DFT-r2SCAN gives the (0001) surface of Rh4C [R-3m] a work function of 5.70 eV.
r2SCANh gives Sr3GeO5 [#108] a formation energy of -2.77 eV per atom.
DFT-r2SCAN predicts that the ZrOsSi (101) surface [#62] has a surface energy of 2.14 J/m².
r2SCAN+D4 gives Zn(NO3)2·2H2O [#14] a formation energy of -0.82 eV per atom. Experiment gives it a formation enthalpy of -264.94 kcal/mol for Zn(NO3)2(H2O)2 (298 K).
r2SCANh predicts that Cu8Ga7AsO16 [#12] has a magnetic moment of 0.00 μB per atom.
r2SCAN+rVV10 predicts that BaIn2Sb4 [#62] has a magnetic moment of 0.00 μB per atom.
HSE06 with spin-orbit coupling predicts that BiScTe3 [#160] has a narrowing of HSE06's band gap by spin-orbit coupling of 1.29 eV.
DFT-HSE06 gives La8Ga7VO24 [#2] a density of 7.14 g/cm³ and an energy above competing phases of 13 meV/atom.
DFT-r2SCAN gives the K2AgNbS4 (012) surface [#70] a surface energy of 0.18 J/m².
the study of doping limits (r2SCAN, against HSE06's band edges) predicts that CuGaSeS [I212121] has a n-type doping limit below the conduction-band bottom of 0.59 eV and a p-type doping limit above the valence-band top of -0.26 eV.
RPBE predicts that the MnFeGa (210) surface [#62] has an adsorption energy of N by RPBE of -0.75 eV.
r2SCAN+rVV10 gives TmGaTe2 [R-3m] (remark: 4f moments left out) a magnetic moment of 0.00 μB per atom.
learned potential, on a structure that it relaxed and DFT didn't predicts that the Fe4Ni5 (301) surface [#139] (slab: large) has an adsorption energy of O by a learned potential, on a structure that it relaxed and DFT didn't of -0.624 eV.
a learned potential, on slabs that it relaxed and DFT didn't predicts that Ti5Co3 [#123] has a mean surface energy of the equilibrium shape, from slabs that a learned potential relaxed and DFT didn't of 2.36 J/m², a share of the equilibrium shape on its main form of face, from slabs that a learned potential relaxed and DFT didn't of 42 %, a flatness of the equilibrium shape, from slabs that a learned potential relaxed and DFT didn't of 1.011, an elongation of the equilibrium shape, from slabs that a learned potential relaxed and DFT didn't of 1 and a sphericity of the equilibrium shape, from slabs that a learned potential relaxed and DFT didn't of 0.95.
DFT-r2SCAN predicts that Nb36MnSi23 [#25] has a density of 7.04 g/cm³, an energy above competing phases of 47 meV/atom, a cohesive energy of 6.38 eV/atom and a states at Fermi level of 0.58 per eV per atom.
DFT-r2SCAN predicts that Ru in dilute solid solution in ordered W0.25Mo0.75 [#225] has a heat of solution of Ru on W's site of 0.66 eV, a heat of solution of Ru on W's site at saturation of 0.72 eV, a change of volume by one atom of Ru on W's site of -2.0 Å³ and a binding energy of Ru on W's site with a vacancy of 0.38 eV.
DFT-r2SCAN predicts that L21 Pd2ZrIn has a density of 9.76 g/cm³, an energy above competing phases of -28 meV/atom, a cohesive energy of 4.82 eV/atom and a states at Fermi level of 0.65 per eV per atom.
DFT-r2SCAN gives Hf3CSb [#63] a formation energy of -0.79 eV per atom.
the study of a defect in DD-RSH-CAM (with r2SCAN+rVV10's lattice and size correction) predicts that In-site Sn in InAsS4 [#82] has a defect's donor level by DD-RSH-CAM, below the conduction-band bottom of 1.36 eV, a defect's acceptor level by DD-RSH-CAM, above the valence-band top of 2.45 eV and a defect's deepest level by DD-RSH-CAM, from the nearer band edge of 1.36 eV.
DFT-r2SCAN predicts that the Sc5Ge3N (11-22) surface [#193] has a work function of 3.61 eV.
r2SCAN+rVV10 gives La2MgSnO6 [P21/c] a bulk modulus of 152 GPa.
HSEsol gives Cu8Mg4Ge4NTe15 [#8] a magnetic moment of 0.00 μB per atom.
DFT-r2SCAN gives Y7Ag3 [P63mc] a magnetic moment of 0.22 μB per atom.
DFT-r2SCAN predicts that Ti6Zn7 [#166] has a mean energy of a set of vacancies of 1.75 eV.